HSE06 gives MnHCl4 (C2/c) a computed least direct gap of 1.69 eV.

HSE06 gives Mn2Fe5Si8O24 (Pnnm, orthorhombic) a computed least direct gap of 1.75 eV.

HSE06 predicts that TlCu2AsBr6 (R-3, rhombohedral) has a computed least direct gap of 2.56 eV, a computed band gap with spin-orbit coupling of 2.41 eV and a computed least direct gap with spin-orbit coupling of 2.41 eV.

HSE06 predicts that Ba5Yb8Zn4O21 (I4/m, tetragonal) has a computed least direct gap of 4.25 eV.